PbSnBr$_{6}$ [R3], atomically thin sheet, 2-layer by HSEsol (remark: doubtful) → valence band maximum below the vacuum level 7.77 eV
Te3Se5 [Pm-3m] by PET-OMAD-S (machine-learned potential) (remark: doubtful: the cell and its end members may not have kept one structure) → ΔH$_{mix}$ from the Pm$\bar{3}$m end members Te and Se -9.204 meV/atom
ordered La$_{2}$Hf$_{1.5}$Ti$_{0.5}$O$_{7}$ [R$\bar{3}$m] by PW91 → enthalpy of formation -3.59 eV per atom
MgCdZnO3 [P3m1] by MACE-MPA-0 (machine-learned potential) → K$_{0}$ 99 GPa
SnSi4C5 [P3m1], neutral Si interstitial, 30-atom cell by DFT-PBE → maximum change in position of a host atom 0.329 Å
Cu$_{3}$Sn [P6$_{3}$/mmc], neutral interstitial N ($\mathrm{N_{i}}$), supercell of 24 atoms, under copper-rich conditions by PET-OMat-S (machine-learned potential) → ΔE$_{f}$ 2.12 eV
TiNbSi$_{4}$ [F222] by PW91 → mean density of states in a window of roughly ±0.4 eV centred on E$_{F}$ 0.286 states/eV per atom
ordered Al$_{0.6}$In$_{0.4}$As$_{0.6}$Sb$_{0.4}$ [Cm] by PET-MAD-S 1.6 (machine-learned potential) → K$_{0}$ 56 GPa
TiSnS$_{4}$ [P2/m] by PBE+D3(BJ) → mean density of states in a window of roughly ±0.2 eV centred on E$_{F}$ 0.158 states/eV per atom
ScIn$_{2}$N$_{3}$ [Cmc2$_{1}$] by PET-OMat-S+D3(BJ) (machine-learned potential) (remark: without LO-TO splitting) → highest-frequency Γ mode without LO–TO splitting 592 cm-1
BaSeS [Cc], (010) surface, 4.9 Å thick film by HSE06@PBE → conduction band minimum below the vacuum level 3.16 eV
wurtzite aluminum antimonide, (11$\bar{2}$0) surface, 8.7 Å thick film by DFT-PBEsol → conduction band minimum below the vacuum level 3.87 eV; vs measured: AlSb (F-43m): electron affinity 3.64 eV
Hf$_{6}$NbN$_{7}$ [R$\bar{3}$m] by DFT-PBE → mean density of states in a window of roughly ±0.4 eV centred on E$_{F}$ 0.316 states/eV per atom
TaSiC$_{2}$ [P6$_{3}$mc], neutral Si vacancy ($\mathrm{V_{Si}}$), 32-atom cell, chemical potentials of the pure elements by DFT (LDA) (remark: doubtful: it includes the strain energy of another functional's geometry) → ΔE$_{f}$ 4.72 eV
Hf$_{2}$Zr$_{3}$CN$_{4}$ [Cm], neutral N vacancy ($\mathrm{V_{N}}$) (site 2 of 4), 30-atom cell, chemical potentials of the pure elements by SevenNet-0 (machine-learned potential) → ΔE$_{f}$ 3.57 eV
zincblende cadmium oxide, (110) surface, 9.1 Å thick film by r2SCAN+D4 → conduction band minimum below the vacuum level 5.05 eV